First-principles data

Calculations on the complex formed by a scandium atom occupying a zirconium lattice site and a chlorine atom occupying an oxygen lattice site in monoclinic ZrO2 (charge -1, spin 1/2, on the O site with 3 Zr at a mean 2.09 Å, about C1 symmetry, nucleus: Zr with 7 O at 2.03 to 2.30 Å, 4.0 Å from the atom with the most spin) with PBEsol on HSE06 geometries (remark: not checked against measurements) yield a ⁹¹Zr quadrupole coupling constant CQ of -27.6 MHz. Calculations on a tungsten atom occupying a hafnium lattice site in ZrHfO4 (space group Pc, #7) (polar orthorhombic phase, Hf and Zr in alternate (001) planes, charge -1, spin 3/2, about C1 symmetry, nucleus: Zr with 7 O at 2.05 to 2.29 Å, 3.42 Å from the atom with the most spin) with DD-PBE0 on HSE06 geometries (remark: not checked against measurements) yield a ⁹¹Zr quadrupole coupling constant CQ of 17.7 MHz.